Calculated properties

| Formula | Case | Functional | Remark | Initial-state O 1s binding-energy shift (relative to its element's mean in the defect-free film) [eV] | Initial-state O 1s binding-energy shift (relative to the same atom without the defect) [eV] |
|---|---|---|---|---|---|
| low-density amorphous InGaZnO$_4$ (5.53 g/cm³) | O atom (bonded to 1 In, 1 Ga and 1 Zn; 2.71 Å from the defect) at an O vacancy (charge 0; the missing O was bonded to 3 In and 1 Ga; nearest metals In at 1.7 Å, Ga at 1.8 Å, In at 2.4 Å, In at 2.6 Å and Zn at 3.3 Å) | DFT-r2SCAN | not checked against measurements; a learned potential made the glass; with the core hole its sign may differ | -0.20 | 0.23 |